a shorted capacitor of polar (Pca21) Hf0.5Zr0.5O2 (001) on Ti-ended TiN(111) and under W(110), 8 cation planes thick, ordered alloy, rock-salt TiN and bcc W strained to fit the film, abrupt single-domain model, polarization counted from cubic fluorite, polarized toward the top interface, at the interface that the polarization points toward | r²SCAN+rVV10 (remark: not checked against measurements) | distance from the film's outermost cations to the electrode's first plane 2.54 Å | buckling of the electrode's first plane 0.33 Å | Bader charge of the nearer half of the electrode -0.23 e/nm² | mean Bader charge of the film's outermost O -1.26 e | greatest height of the film's O beyond its outermost cations 0.87 Å
metal-ferroelectric-metal stack of (001)-oriented Pca2_1 Hf₀.₅Zr₀.₅O₂ and Co-terminated CoSi₂(001) at zero bias, monodomain ordered-alloy film 8 cation layers thick, fluorite-type CoSi₂ strained into registry with it, atomically sharp interfaces, cubic fluorite taken as zero polarization | RPBE on r²SCAN+rVV10 geometries (remark: not checked against measurements; the electrode is strained by up to 5.1%) | out-of-plane electric field in the film (negative if it opposes the polarization) 6.3 MV/cm
silver at the coincidence-lattice interface of copper (111) with the tantalum-terminated (0001) face of WC-type TaN, most favourable interstitial site, a single solute atom per 0.66 nm², 4:3 in-plane cell ratio, misoriented by 30°, TaN strained -0.6%/-0.6% | r2SCAN meta-GGA (remark: not checked against measurements; an idealized interface, with no sites tried inside the TaN) | segregation energy from a substitutional site in bulk Cu (negative if bound) 1.36 eV
monoclinic HfO2 [P21/c], interstitial Ni, charge +2, no free-carrier scattering, 1e20 defects/cm³, axes a < b < c | PBEsol (partly with r²SCAN force constants) + T-matrix and Boltzmann transport (remark: the same calculation in r2SCAN missed its lab check on dopants that give free carriers; the defect's scattering is probably a little low; the host's anharmonic force constants fit less well than usual) | lattice thermal conductivity at 300 K (along a) 11.3 W/(m K) | lattice thermal conductivity at 300 K (along b) 12.9 W/(m K) | lattice thermal conductivity at 300 K (perpendicular to a and b) 9.75 W/(m K)
Ni₂Al₃ [P-3m1], O at a vacancy trap on the Al sublattice, the lowest of the inequivalent Al sites, O next to 3 Al, one Ni atom moved from its own site to a site of Al, including the vacancy's formation, O taken from O2 gas, removed Al referred to the pure element | PBEsol on rescaled r²SCAN geometries (remark: not checked against measurements) | solution energy (without zero-point energy) -0.21 eV | solution energy (with zero-point energy from r2SCAN) -0.18 eV
InGaZnO₄ (amorphous), reaction Ga-O + H2 → Ga-H + H-O of one molecule with one Ga-O bond, single site chosen for a low-energy product: bond length 1.84 Å, Ga under attack bound to 4 O, departing O bound to 2 Ga and 1 Zn with angles of 89° and 96° to that bond | PBE0-D3(BJ) on r²SCAN+rVV10 geometries (remark: a learned potential made the glass; reducing the cations instead may be far more favourable; leaves out any barrier to the bond's final parting) | calculated gap of the cell at Γ (at the transition state) 2.81 eV
gaseous Fe(dmbd)(CO)2, name: dicarbonyl(2,3-dimethylbutadiene)iron | B2GP-PLYP-D3(BJ)//ωB97X-D3(BJ) (remark: a ground state's spin is unsure; spin-contaminated) | electronic energy of the singlet relative to the triplet -0.96 eV
a-InGaZnO (In:Ga:Zn = 1:2:1), Ga atom (bonded to 4 O; 2.71 Å from the defect) at interstitial H (charge -1; as H on metal; nearest metals In at 1.8 Å, Ga at 2.2 Å, Ga at 2.7 Å, Zn at 3.1 Å and In at 3.1 Å) | HSE06 on r²SCAN geometries (remark: such values missed their lab check; a learned potential made the glass; usually not the lowest form at this charge) | quadrupole coupling C_Q of ⁷¹Ga -23.7 MHz
gas-phase dissociation MoPhF5⁺ (rearranged) → MoPhF4 + F⁺ | ωB97M-V//ωB97X-D3(BJ) (remark: not checked against measurements) | dissociation energy at 0 K 12.43 eV
MoO₂Br₂* → MoOBr₂* + O* on Mo(110) precovered with 10.7 H/nm², A = 1.12 nm² | harmonic transition-state theory on optB88-vdW//rev-vdW-DF2 (remark: the same calculation in rev-vdW-DF2 missed its lab check on clean surfaces' barriers; the layer rearranges into a higher form than its reference, and a lower one may exist; may be too fast, as any rise to the separated fragments isn't counted) | log10 of the reaction probability per collision from the gas (300 °C, if the layer doesn't block it) 0.0
Si substituting for Co at the coincidence interface of Si-terminated CoSi2(111) with Ru(0001), antisite density one per 0.86 nm², 7:13 coincidence cell, 5.2° rotation, Ru strained by 2% and 2% | r2SCAN meta-GGA (remark: this method missed its lab check; an idealized interface, with no sites tried inside the Ru; the conductor would break within itself first) | Rice-Wang change in the work of separation per antisite atom (negative if embrittling) (antisite atom on the Ru fracture surface) -0.11 eV | change in the work of separation per area (antisite atom on the Ru fracture surface) -0.02 J/m²
bare Ru(0001), HfCl4 adsorbed on a full inhibitor layer of methanesulfonic acid (bound by MeSO3H → CH3SO3* + ½ H2; 5.7 per nm²), 1.57 nm² cell | rev-vdW-DF2//r²SCAN+rVV10 (remark: not checked against measurements) | molecular adsorption energy (negative if bound) -1.42 eV
rutile TiO2 [P42/mnm], Al on Ti's site, with the pure elements as reservoirs | r²SCAN with HSE06 band edges (remark: not checked against measurements) | formation energy with Fermi level in mid gap 1.54 eV | most stable charge with Fermi level in mid gap -1 e
amorphous Si₃N₄ surface with 4.3 NH₂ nm⁻² and 4.3 NH nm⁻², HfCl4 adsorbed on a full inhibitor layer of dichlorodimethylsilane (bound by SiMe2Cl2 + H* → SiC2H6Cl* + HCl; 2.6 per nm²), supercell area of 1.16 nm² | rev-vdW-DF2//r²SCAN+rVV10 (remark: not checked against measurements; one patch of a glass that a learned potential made; the slab has a lower form) | molecular adsorption energy (negative if bound) -0.52 eV
tantalum [Im-3m], Mo(Ta) center | RPBE on r²SCAN geometries (remark: not checked against measurements) | solution energy (against bulk Mo) -0.34 eV
amorphous ternary oxide containing indium and zinc in a mole ratio of 2 to 1, In atom (with a share of the trapped electrons; neighbours O at 2.21, 2.21, 2.26, 2.30 and 2.37 Å; nearest metal In at 3.22 Å; 1.79 Å from the defect) at an O vacancy (charge 0; the missing O was bonded to 3 In; nearest metals In at 1.7 Å, In at 1.8 Å, In at 2.8 Å, In at 3.3 Å and In at 3.7 Å) | r2SCAN meta-GGA (remark: a learned potential made the glass) | gain of s electrons in the atom's sphere (relative to the same atom without the defect) 0.08
the gas-phase reaction AlMe2(OMe) → AlHMe2 + HCHO | r²SCAN-D4//PBE0-D3(BJ) (remark: not checked against measurements; the saddle lies below the separated products) | activation enthalpy at 298 K (one step) 183.3 kJ/mol
In₂O₃:Si (Ia-3, 6.25% of In sites, [Si] = 1.9×10²¹ cm⁻³), neutral dopant in a periodic supercell, site coordinated by 6 O, undoped r2SCAN lattice parameters, site symmetry -3, without SOC | TASK on r²SCAN geometries (remark: not checked against measurements; another form is close in energy, and other methods may prefer it) | shift on doping of the fourth-lowest level into which the valence band edge splits 0.113 eV | spectral weight of the fourth-lowest level into which the valence band edge splits 22 %
an extra Ga atom in hydrogenated amorphous silicon nitride (SiN:H) with 20% H, charge +2, Fermi level at mid-gap, mean over cells' lowest sites | r²SCAN+rVV10 on r²SCAN geometries (remark: not checked against measurements; the glass is a bond-switching model; charge or spin leaves the guest in some cells; the guest binds to a flaw of the glass in some cells) | solution energy (against bulk Ga) 3.07 eV | solution energy (against a free Ga atom) 0.04 eV
a-InGaZnO (In:Ga:Zn = 1:3:6), Zn atom (bonded to 4 O; 3.28 Å from the defect) at interstitial H (charge -1; as H on metal; nearest metals Ga at 1.6 Å, Ga at 2.3 Å, Zn at 2.6 Å, Zn at 3.1 Å and Zn at 3.3 Å) | r2SCAN meta-GGA (remark: such values missed their lab check; a learned potential made the glass; usually not the lowest form at this charge) | quadrupole coupling C_Q of ⁶⁷Zn -11.6 MHz | field-gradient asymmetry η 0.70
phosphosilicate glass with one P to eight Si (modelled as Si32P4O74), reaction Si-O + HBr → Si-Br + H-O of one molecule with one Si-O bond, at one 1.61 Å bond picked as typical, with the attacked Si bonded to 4 O, and the leaving O to 2 Si at an angle of 158° to the bond | transition-state theory on r²SCAN+rVV10 (remark: not checked against measurements; the glass is a bond-switching model; no tunnelling or back reaction) | log10 of the prefactor in s⁻¹ (including the zero-point term, 25 °C) 11.1 | log10 of the rate constant in s⁻¹ (once the molecule is beside the bond, 400 °C) -4.1 | log10 of the rate per bond in s⁻¹ (in equilibrium with the gas at 1 bar, 400 °C) -10.4 | log10 of the prefactor in s⁻¹ (including the zero-point term, 400 °C) 11.6 | log10 of the rate constant in s⁻¹ (once the molecule is beside the bond, 900 °C) 2.7 | log10 of the rate per bond in s⁻¹ (in equilibrium with the gas at 1 bar, 900 °C) -3.8
amorphous In-Ga-Zn oxide (In:Ga:Zn = 3:2:1), In atom (bonded to 5 O; to 6 O without the defect; 3.33 Å from the defect) at interstitial H (charge -1; as a hydroxyl; nearest metals Zn at 2.5 Å, Ga at 2.5 Å, In at 2.7 Å, In at 2.8 Å and Ga at 3.0 Å) | HSE06 on r²SCAN geometries (remark: such values missed their lab check, which had only other elements; a learned potential made the glass; metals trap two of the electrons, and in HSE06 such forms are almost never as stable as charge +1) | quadrupole coupling C_Q of ¹¹⁵In 353 MHz
reaction Ti(NH2)CpCl3* → TiCpCl3* + NH2* on N/Ti-terminated TiN(100) | RPBE//rev-vdW-DF2 | activation barrier from the adsorbed reactant 1.31 eV
bare W(110), reaction Zr(NMe2)4 → C8H23N4Zr* + H* (by C-H scission; Zr(NMe2)4 = tetrakis(dimethylamido)zirconium) at a full inhibitor layer of aniline (bound by aniline → C6H6N* + ½ H2; 2.0 per nm²), less one molecule per cell,, 1.48 nm² cell, gas at 10 Pa | transition-state theory on r²SCAN+rVV10 (remark: not checked against measurements; from a constrained structure, not a true saddle; with estimated vibrations) | log10 of the net rate per site in s⁻¹, ignoring competing reactions (150 °C) 4.2 | log10 of the net rate per site in s⁻¹, ignoring competing reactions (250 °C) 4.1 | log10 of the net rate per site in s⁻¹, ignoring competing reactions (350 °C) 4.1
ScAl₇N₈ [Cm], Siᵢ center, alloy with ordered site occupancies | r2SCAN meta-GGA (remark: the guest may have taken a host atom's site; this charge state isn't settled) | distance from the Si atom to its nearest neighbour, N (charge +4) 1.70 Å | distance from the Si atom to its nearest neighbour, N (charge +3) 1.70 Å
niobium disilicide [P6₂22], random substitution of silicon by niobium, 5% of Si sites, equivalent to 3.2 per 100 total lattice sites | DFT (PBEsol) | shortest distance from Nb to the nearest Nb 2.70 Å | shortest distance from Nb to the nearest Si 2.55 Å | shortest distance from Si to the nearest Si 2.48 Å
CsCl-type CaHg [Pm-3m], r2SCAN structure | r²SCAN + SOC | mean Fermi velocity 8.29 ×10⁵ m/s
a Ge dangling bond (backed by three O) near the interface of GeO2 on Ge(001), 3.7 Å into the amorphous GeO2 from interface 2, total charge 0, reaction: Ge• + H2 → Ge-H + H | HISS + transition-state theory with a kT/h prefactor (remark: one path at one site in one model; not checked against measurements) | log10 of the zero-point-corrected forward rate per second (at 125 °C) 0.1 | log10 of the zero-point-corrected forward rate per second (at 400 °C) 5.5 | log10 of the zero-point-corrected reverse rate per second (at 125 °C) 9.9 | log10 of the zero-point-corrected reverse rate per second (at 400 °C) 11.4
titanium disilicide [Fddd], C54-type structure, setting with b < a < c, [110] tensile loading, remaining stresses relaxed to zero | r2SCAN meta-GGA | transverse strain (perpendicular to the load and to [001], at 14% tensile strain) -1.1 % | transverse strain (perpendicular to the load and to [001], at 14.6% tensile strain) -1.2 % | transverse strain (perpendicular to the load and to [001], at 15% tensile strain) -1.4 % | transverse strain (perpendicular to the load and to [001], at 15.3% tensile strain) -1.4 % | transverse strain (perpendicular to the load and to [001], at 15.6% tensile strain) -1.6 % | transverse strain (perpendicular to the load and to [001], at 16.2% tensile strain) -1.7 %
Ni grain-boundary diffusion in fcc Ag along the Σ5 (210)[001] symmetric tilt boundary | DFT (PBEsol) (remark: the same calculation in r2SCAN missed its lab check; may depend on the cell's width) | activation energy including any defect formation (along [001]) 0.98 eV | activation energy including any defect formation (along [1-20]) 1.09 eV | activation energy in the easiest direction minus the bulk's -1.02 eV | activation energy in the easiest direction minus the bulk's, plus the segregation energy -1.31 eV
wurtzite-type Al₀.₇₅Sc₀.₂₅N containing Hf at 6.25% of cation sites and charge-balancing cation vacancies at 2.08% of cation sites, (0001)-oriented film at -1% biaxial strain, single Al₃₂Sc₁₂Hf₃N₄₈ special quasirandom structure | r²SCAN+rVV10 (remark: not checked against measurements) | longitudinal sound speed along c at open circuit 8.43 km/s
gas-phase protolysis CuCl + (CH3)2NNH2 → Cu(CH3N(CH3)NH) + HCl | ωB97X-D3(BJ) | Cu-N distance (new bond in the first product) 1.88 Å | Cu-N Mayer bond order (new bond in the first product) 1.05 | Hirshfeld charge on the Cu in the first product 0.27 e | H-Cl distance (new bond in the second product) 1.28 Å | H-Cl Mayer bond order (new bond in the second product) 0.99